r2SCAN ΔSCF on r2SCAN+rVV10 geometries run on hydroxylated m-HfO2(-111) with terminal and bridging OH coverages of 2.3 and 2.3 nm⁻², surface Hf atom (bonded to 6 O, and to N of the adsorbate; 1.7 Å below the adsorbate-free surface's top heavy atom) beside intact adsorbed NH, surface concentration Γ = 0.76 nm⁻² (remark: its lab check passed, but had no case like this; less sure for a transition metal in a compound) finished: Hf 4f7/2 relative binding energy (substrate line set to zero) = -0.10 eV, ΔBE_initial(Hf 4f7/2) vs. substrate peak = -0.25 eV, final-state relaxation term in BE(Hf 4f7/2) − BE(substrate Hf 4f7/2) = 0.15 eV